Calculated properties

1. DyRu2SiC (Cmcm), (001) slab, Ru-terminated, with C beneath: r2SCAN meta-GGA work function 4.6 eV
2. BaNb7O9 (P4/mmm), (100) slab, BaNb2O5-terminated, with Nb5O4 beneath: r2SCAN meta-GGA work function 2.4 eV
3. Rh6GaAl5 (Cmmm), (021) surface, ending in half a plane of Ga over Rh: r2SCAN meta-GGA work function 4.5 eV
4. D03 Fe3Ga (Fm-3m), (111) surface, ending in Fe over Ga: r2SCAN meta-GGA work function 3.9 eV
5. HoGa2 (P6/mmm), (10-10) slab, Ga-terminated, with Ho beneath: r2SCAN meta-GGA work function 4.8 eV
6. Y4ON3 (Pm-3m), (110) slab, terminated by half a plane of Y2N2, with Y2ON beneath: r2SCAN meta-GGA work function 1.9 eV
7. HfTi2Pt4Sb4 (I-42m), (001) slab, terminated by half a plane of HfSb2, with 2 Pt beneath: r2SCAN meta-GGA work function 4.2 eV
8. BaMn3(PO4)3 (Imma), (110) surface, ending in half a plane of Mn over O: r2SCAN meta-GGA work function 4.9 eV